First-principles data

Crystal	Space group	System	Theory	Remark	Result	experimental value
tetragonal ordered Cd0.2Hg0.8Te	No. 82	-	HSE12	-	computed largest energy gap near the Fermi level 0.477 eV; computed energy gap between occupied and unoccupied states 0.477 eV	Cd0.2Hg0.8Te (alloy, F-43m): band gap 0.16 eV (298 K, optical absorption)
orthorhombic Al3 Ge1 V12	No. 47	neutral vanadium antisite on the Al site (site 2 of 2), 32-atom supercell, elemental reference states	DFT-HSE06	doubtful: it includes the strain energy of another functional's geometry	ΔE_f 0.33 eV	-